Computed values

The (11-20) surface of LaCrAs2 [R-3m] (4.0 Å film) was studied in hybrid DFT (HSE06), where its calculated bandgap equals 0.00 eV.
Cd substituting for In in ScPt6In [P4/mmm] (1 in 4) was studied in MS-PBEl, where its D(E) averaged from about 0.4 eV below to about 0.4 eV above E$_{F}$ equals 0.614 states/eV per atom.
KO$_{4}$Pt$_{2}$Rb (010) [No. 38] (9.5 Å film) was studied in DFT (r2SCAN), where its surface formation energy equals 0.19 J/m².
Within DFT (r2SCAN), Cu substituting for Mn in MnFe3N4 [I-42m] (1 in 4) is found to have a D(E) averaged from about 0.4 eV below to about 0.4 eV above E$_{F}$ of 0.589 states/eV per atom.
Within HSEsol, Al$_{4}$Mo [No. 8] is found to have a D(E) averaged from about 0.4 eV below to about 0.4 eV above E$_{F}$ of 0.260 states/eV per atom.
Within DFT (PBEsol), the (11-20) surface of KZnSb [P-6m2] (6.7 Å film) is found to have an ionization energy of 3.78 eV.
Ge$_{2}$MgSrZn (100) [No. 119] (10.9 Å film) was studied in hybrid DFT (HSE06), where its D(E) averaged from about 0.2 eV below to about 0.2 eV above E$_{F}$ equals 0.304 states/eV per atom.
Within DFT (PBEsol), Pb$_{10}$SSe$_{8}$Te [No. 2] is found to have a mixing energy relative to Pb$_{5}$SSe$_{4}$ and Pb$_{5}$TeSe$_{4}$ in the C2/m structure of 3.763 meV per atom.
A neutral Au vacancy in Mg2RhAu [Fm-3m] (32-atom cell, from the pure elements) was studied in DFT (PBEsol), where its ΔE$_{f}$ equals 1.50 eV.
AlCuSSe [No. 9] was studied in DFT (LDA), where its effective mass of electrons equals 0.16 m0.
The neutral Ir vacancy (V$_{\mathrm{Ir}}$) (next to 4 Ir and 8 Rh) in Ir$_{3}$Rh$_{2}$ [No. 139] (25-atom cell, Rh-rich) was studied in hybrid DFT (HSE06) (remark: doubtful: it includes the strain energy of another functional's geometry), where its ΔE$_{f}$ equals 1.75 eV.
As$_{3}$Pd$_{4}$Sr$_{2}$ (100) [No. 119] (6.4 Å film) was studied in DFT (r2SCAN), where its electron work function equals 3.86 eV.